{"formula": "C17H16O3S", "sg": "P-1", "xc": "r2SCAN + spin-orbit coupling", "valence spin splitting [meV]": 0.00, "valence spin splitting coefficient α [eV Å]": 0.00, "conduction spin splitting [meV]": 0.00, "conduction spin splitting coefficient α [eV Å]": 0.00}
{"formula": "MgPdCm2O6", "sg": "P21/c", "xc": "r2SCAN meta-GGA", "volume [Å³ per atom]": 12.0}
{"formula": "NiPd4", "sg": "R-3m", "xc": "r2SCAN meta-GGA", "states at the Fermi level per eV per atom of its element (Ni 3d)": 0.41, "states at the Fermi level per eV per atom of its element (Pd 4d)": 0.78}
{"formula": "Y2Pt2Ag", "sg": "P4/mbm", "xc": "r2SCAN meta-GGA", "interband ε2 (0.5 eV)": 61, "interband ε2 (0.75 eV)": 63, "interband ε2 (1 eV)": 44, "interband ε2 (1.25 eV)": 25, "interband ε2 (1.5 eV)": 17, "interband ε2 (2 eV)": 9.5}
{"formula": "YCr4Cm3O12", "sg": "Pm", "xc": "r2SCAN+U", "effective density of valence states at 300 K [per cm³]": 4.5e+20, "distance to the next valence band of its spin [eV]": 0.01, "distance to the valence top of the other spin [eV]": 0.07}
{"formula": "Sr2Zn3In6", "sg": "P-62m", "xc": "r2SCAN meta-GGA", "mean Bader basin volume (Sr) [Å³]": 21.1, "mean Bader basin volume (Zn) [Å³]": 22.4, "mean Bader basin volume (In) [Å³]": 28.2}
{"formula": "VRe", "sg": "Pm-3m", "xc": "r2SCAN meta-GGA", "mean Bader charge (V) [e]": 1.06, "mean Bader charge (Re) [e]": -1.06}
{"formula": "C14H30CuN8O2S2", "sg": "P-1", "xc": "r2SCAN+rVV10", "magnetic moment [μB per atom]": 0.02}
{"formula": "Rb2PuSbTe4", "sg": "P2/m", "xc": "r2SCAN+rVV10", "formation energy [eV per atom]": -1.02}
{"formula": "Eu2Pt3Sn5", "sg": "Cmc21", "xc": "r2SCAN meta-GGA", "nearest neighbours (Pt–Sn) [Å]": 2.66, "nearest neighbours (Eu–Pt) [Å]": 2.96, "nearest neighbours (Eu–Sn) [Å]": 3.20}
{"formula": "Ag4AuAl", "sg": "Cmmm", "xc": "r2SCAN meta-GGA", "elastic constant (C11) [GPa]": 137, "elastic constant (C12) [GPa]": 95.4, "elastic constant (C13) [GPa]": 118, "elastic constant (C22) [GPa]": 141, "elastic constant (C23) [GPa]": 99.4, "elastic constant (C33) [GPa]": 139}
{"formula": "Hf6AuAs2", "sg": "P-62m", "xc": "r2SCAN meta-GGA", "states at the Fermi level per eV per atom of its element (Hf 5d)": 0.64, "states at the Fermi level per eV per atom of its element (Au 5d)": 0.13, "states at the Fermi level per eV per atom of its element (As 4s)": 0.009, "states at the Fermi level per eV per atom of its element (As 4p)": 0.073}